Calculated properties

Within PET-OMat-S+D3(BJ) (machine-learned potential), monoclinic ordered BiSbSe0.5Te2.5 (No. 10) is found to have a modulus of rigidity (Hill average) of 17.22 GPa, a Young's modulus (Voigt–Reuss–Hill average) of 45.07 GPa, a frequency of the highest optical mode at Γ in the computed cell of 160.3 cm-1, an enthalpy of mixing ΔH_mix from the P2/m end members Sb4SeTe5 and Bi4SeTe5 of 1.871 meV per atom and a Poisson's ratio from the Hill-averaged bulk and shear moduli of 0.309.
Within HSEsol, the (10-11) surface of RaSb2O6 (P-31m) (11.0 Å film) is found to have a theoretical direct band gap of 4.130 eV.
A neutral Pd vacancy in VPdS2 (P-6m2) (36-atom cell) was studied in DFT-r2SCAN, where its average nearest-neighbor outward relaxation at the defect site equals -0.061 angstrom and its largest host-atom relaxation distance equals 0.133 angstrom.
Within DFT-r2SCAN, a substitutional iridium impurity at the calcium site (Ir_Ca) in monoclinic V2CaO5 (No. 11) (1 out of 4) is found to have a net spin magnetic moment per cell of 1 μ_B and a largest single-site spin moment (m_max) of 0.783 μ_B.
Within DFT-HSE06, a neutral Se-on-Sn antisite in SnGeSe4 (Pc) (36-atom cell, from the pure elements) is found to have a ΔE_f of 2.80 eV.
A substitutional phosphorus impurity at the sulfur site (P_S) (next to 6 Mg) in hexagonal PbMgSSe (No. 187) (1 out of 8) was studied in r²SCAN+rVV10, where its energy of substitution equals 2.89 eV.
The (001) surface of Zr3CoSi2 (Pnma) (10.3 Å film) was studied in GAM, where its theoretical band gap E_g equals 0.00 eV.
Within DFT-HSE06, Fe3CoPt4Ni6 (Pm) is found to have a N(E) within ~0.4 eV of E_F of 0.343 states/eV per atom, a spin polarisation near the Fermi level of -25.29 % and a largest single-site spin moment (m_max) of 3.442 μ_B.
Within DFT-PBEsol, orthorhombic SrKBr3 (No. 63) is found to have an E_form of -2.11 eV atom⁻¹.
Within mBEEF, hexagonal NbTiSi(10-10) (No. 189) (5.9 Å thick film) is found to have a N(E) within ~0.2 eV of E_F of 1.058 states/eV per atom.
Within DFT-HSE06, trigonal Sn2In6Mg(11-20) (No. 164) (10.3 Å thick film) is found to have a work function φ of 3.77 eV.
Within MS-B86bl, tetragonal ordered Zr0.2Ti0.8(001) (No. 87) (8.3 Å thick film) is found to have a N(E) within ~0.2 eV of E_F of 1.930 states/eV per atom.